Computed values

Within PBEsol, Li2ScSbS4 (space group P2/m) is found to have an average volume per atom of 18.6 Å3/atom. Within PET-OMat-S (machine-learned potential), B2InP2As (space group Pmm2) is found to have an average volume per atom of 16.5 Å3/atom. Within PET-MAD-S 1.6 (machine-learned potential), K2PdH6 (space group Fm-3m) is found to have an average volume per atom of 14.7 Å3/atom. Within SevenNet-l3i5+D3(BJ) (machine-learned potential), Ba4SrAu2O8 (space group I4/mmm) is found to have an average volume per atom of 17.2 Å3/atom. Mg4La2NiAu (space group Amm2) was studied in MACE-MPA-0 (machine-learned potential), where its average volume per atom equals 23.8 Å3/atom. Within r2SCAN, Ta4Ni3PtSi4 (space group P-43m) is found to have an average volume per atom of 15.6 Å3/atom. Within PBEsol, Sc3Sn2Si3 (space group P-62m) is found to have an average volume per atom of 19.5 Å3/atom. K5PtAgO2 (space group P4/mmm) was studied in PBEsol, where its average volume per atom equals 28.6 Å3/atom.